Computed values

- ordered Zr0.25Ti1.75N (space group Amm2, #38), -3% uniaxial strain along [001], other dimensions held: PBE lowest optical phonon at the zone centre (negative if imaginary) 68.60 cm⁻¹
- WMo2N3 (space group C2/m, #12): PET-MAD-S 1.6 (machine-learned potential) lowest optical phonon at the zone centre (negative if imaginary) 105.7 cm⁻¹
- TaSe2, sheet: PBEsol lowest optical phonon at the zone centre (negative if imaginary) 133.8 cm⁻¹
- Cs4WSO6 (space group P3): PET-MAD-S 1.6 (machine-learned potential) lowest optical phonon at the zone centre (negative if imaginary) 10.25 cm⁻¹
- NbRu (space group P4/mmm, #123), at 3 GPa: PBE lowest optical phonon at the zone centre (negative if imaginary) 134.1 cm⁻¹
- RuAl2 (space group I4/mmm, #139): optB88-vdW lowest optical phonon at the zone centre (negative if imaginary) 240.9 cm⁻¹
- Bi2S3 (space group R-3m, #166), -1.5% biaxial strain in the (0001) plane: optB88-vdW lowest optical phonon at the zone centre (negative if imaginary) 42.67 cm⁻¹
- ZnSnPAs (space group Pmm2, #25): r2SCAN lowest optical phonon at the zone centre (negative if imaginary) 71.95 cm⁻¹